[HSE06 hybrid DFT] PbHgEu (10-10) surface in P63mc, 12.9-Å-thick slab: net magnetization = 2.40 μB/atom
[WC] BiSn2Ga2 in I4/mmm: volume = 25.2 Å3/atom
[SevenNet-l3i5 (machine-learned potential)] NaAuPbSe2 in P-1, neutral Au interstitial, 30-atom cell, from the pure elements: ΔEf = 0.66 eV
[optPBE-vdW] AlGa4As4Sb (11-20) surface in R3m, 8.1-Å-thick slab: ionisation energy = 5.10 eV